- trigonal Ni2CoHf2MgSb3 [P3m1], gap: own, wavelength: 365, period: 100, width: 30, height: 150: Meep, on r2SCAN wire-grid extinction ratio at 365 nm 46.4 dB, wire-grid transmittance at 365 nm 61 %
- orthorhombic IrScSi [Pnma]: Meep, on r2SCAN wire-grid extinction ratio at 365 nm 33.0 dB, wire-grid transmittance at 365 nm 64 %